DFT results

[HSE06 on r2SCAN+rVV10 geometries] m-HfO2 (100) slab in vacuum (P21/c, 6 cation layers), 1 O adsorbed as peroxide per 27 Å² cell on each surface (remark: this method missed its lab check; the k-mesh can miss a band edge): ionization energy from the bulk VBM at the surface with the higher vacuum level = 9.87 eV, IP (bulk VBM, lower-vacuum-level side) = 8.91 eV
[one-shot HSE06 on r2SCAN+rVV10 orbitals and geometries] slab model of the orthorhombic Pca21 ZrO2 (011) surface (free-standing, 4 cation layers), c as the polar axis, uptake of 3 H2O per surface plus transfer of 1 H⁺ from the positive to the negative surface, cell area 38 Å² (remark: not checked against measurements; some molecules are loosely bound and turn easily; sensitive to the arrangement of H; the k-mesh can miss a band edge): ionization energy (IE) of the surface toward which the polarization points = 7.48 eV, ionization potential of the negatively polarized surface = 7.44 eV, EA (positive polar face) = 1.78 eV, electron affinity E_vac − EC on the side with negative bound polarization charge = 1.75 eV, calculated electronic band gap (counting any surface states) = 5.7 eV
[one-shot HSE06 on r2SCAN+rVV10 orbitals and geometries] m-Hf0.5Zr0.5O2 (-111) slab in vacuum (P21/c, 5 cation layers), alternating Hf and Zr planes, 4 O adsorbed as peroxide on each surface per 44 Å² cell (remark: not checked against measurements; the k-mesh can miss a band edge): ionisation energy I measured to the upper of the slab's two vacuum levels = 8.36 eV, IP (surface with the lower vacuum level) = 8.31 eV, electron affinity (EA) at the higher-vacuum-level face = 3.95 eV, electron affinity Eea of the termination with the lower vacuum energy = 3.91 eV, calculated electronic band gap (counting any surface states) = 4.4 eV